First-principles data

ZrCuSiAs-type LaZnAsO; r²SCAN; vibrational free energy at 50 K: 36 meV/atom; vibrational free energy at 100 K: 32 meV/atom; vibrational free energy at 200 K: 13 meV/atom; vibrational free energy at 298 K: -15 meV/atom; vibrational free energy at 600 K: -145 meV/atom; vibrational free energy at 1000 K: -375 meV/atom
Y₂HfO₅ (Cmcm); r²SCAN; vibrational free energy at 50 K: 62 meV/atom; vibrational free energy at 100 K: 60 meV/atom; vibrational free energy at 200 K: 51 meV/atom; vibrational free energy at 298 K: 33 meV/atom; vibrational free energy at 600 K: -57 meV/atom; vibrational free energy at 1000 K: -232 meV/atom
LaScS3 (Pnma); r²SCAN; vibrational free energy at 50 K: 37 meV/atom; vibrational free energy at 100 K: 34 meV/atom; vibrational free energy at 200 K: 18 meV/atom; vibrational free energy at 298 K: -8 meV/atom; vibrational free energy at 600 K: -130 meV/atom; vibrational free energy at 1000 K: -350 meV/atom
Mg3V2Al18 (Fd-3m); r²SCAN; vibrational free energy at 50 K: 45 meV/atom; vibrational free energy at 100 K: 43 meV/atom; vibrational free energy at 200 K: 32 meV/atom; vibrational free energy at 298 K: 12 meV/atom; vibrational free energy at 600 K: -92 meV/atom; vibrational free energy at 1000 K: -288 meV/atom
Ti₂Pt₂AlSb (I4̄2d); r²SCAN; vibrational free energy at 50 K: 36 meV/atom; vibrational free energy at 100 K: 33 meV/atom; vibrational free energy at 200 K: 17 meV/atom; vibrational free energy at 298 K: -10 meV/atom; vibrational free energy at 600 K: -133 meV/atom; vibrational free energy at 1000 K: -355 meV/atom
LiNdSn (P63mc); r²SCAN; vibrational free energy at 50 K: 31 meV/atom; vibrational free energy at 100 K: 26 meV/atom; vibrational free energy at 200 K: 3 meV/atom; vibrational free energy at 298 K: -29 meV/atom; vibrational free energy at 600 K: -173 meV/atom; vibrational free energy at 1000 K: -421 meV/atom
SrB₂C₂ (I4/mcm); r²SCAN; vibrational free energy at 50 K: 110 meV/atom; vibrational free energy at 100 K: 109 meV/atom; vibrational free energy at 200 K: 103 meV/atom; vibrational free energy at 298 K: 93 meV/atom; vibrational free energy at 600 K: 32 meV/atom; vibrational free energy at 1000 K: -96 meV/atom
Ge₃SiO₈ (P3₂21); r²SCAN; vibrational free energy at 50 K: 86 meV/atom; vibrational free energy at 100 K: 84 meV/atom; vibrational free energy at 200 K: 76 meV/atom; vibrational free energy at 298 K: 61 meV/atom; vibrational free energy at 600 K: -16 meV/atom; vibrational free energy at 1000 K: -171 meV/atom
Rb₂Si₂S₅ (C2/c); r2SCAN+rVV10; vibrational free energy at 50 K: 43 meV/atom; vibrational free energy at 100 K: 39 meV/atom; vibrational free energy at 200 K: 20 meV/atom; vibrational free energy at 298 K: -9 meV/atom; vibrational free energy at 600 K: -136 meV/atom; vibrational free energy at 1000 K: -363 meV/atom
Ba₃Lu₄O₉ (R3); r²SCAN; vibrational free energy at 50 K: 47 meV/atom; vibrational free energy at 100 K: 44 meV/atom; vibrational free energy at 200 K: 28 meV/atom; vibrational free energy at 298 K: 4 meV/atom; vibrational free energy at 600 K: -111 meV/atom; vibrational free energy at 1000 K: -321 meV/atom
LiYSeS (R3m); r²SCAN; vibrational free energy at 50 K: 31 meV/atom; vibrational free energy at 100 K: 28 meV/atom; vibrational free energy at 200 K: 10 meV/atom; vibrational free energy at 298 K: -19 meV/atom; vibrational free energy at 600 K: -149 meV/atom; vibrational free energy at 1000 K: -383 meV/atom
RbMgCl₃ (P6₃/mmc); r2SCAN+rVV10; vibrational free energy at 50 K: 28 meV/atom; vibrational free energy at 100 K: 22 meV/atom; vibrational free energy at 200 K: -1 meV/atom; vibrational free energy at 298 K: -36 meV/atom; vibrational free energy at 600 K: -184 meV/atom; vibrational free energy at 1000 K: -439 meV/atom
CaPO₃ (P2₁/c); r²SCAN; vibrational free energy at 50 K: 83 meV/atom; vibrational free energy at 100 K: 81 meV/atom; vibrational free energy at 200 K: 73 meV/atom; vibrational free energy at 298 K: 57 meV/atom; vibrational free energy at 600 K: -24 meV/atom; vibrational free energy at 1000 K: -184 meV/atom
AgGaSnS₄ (I4̄); r2SCAN+rVV10; vibrational free energy at 50 K: 36 meV/atom; vibrational free energy at 100 K: 32 meV/atom; vibrational free energy at 200 K: 12 meV/atom; vibrational free energy at 298 K: -18 meV/atom; vibrational free energy at 600 K: -150 meV/atom; vibrational free energy at 1000 K: -384 meV/atom
YAgTeSe (Cmm2); r2SCAN+rVV10; vibrational free energy at 50 K: 19 meV/atom; vibrational free energy at 100 K: 11 meV/atom; vibrational free energy at 200 K: -18 meV/atom; vibrational free energy at 298 K: -59 meV/atom; vibrational free energy at 600 K: -229 meV/atom; vibrational free energy at 1000 K: -514 meV/atom
monoclinic double perovskite Sr₂CaMoO₆; r²SCAN; vibrational free energy at 50 K: 58 meV/atom; vibrational free energy at 100 K: 56 meV/atom; vibrational free energy at 200 K: 45 meV/atom; vibrational free energy at 298 K: 25 meV/atom; vibrational free energy at 600 K: -72 meV/atom; vibrational free energy at 1000 K: -257 meV/atom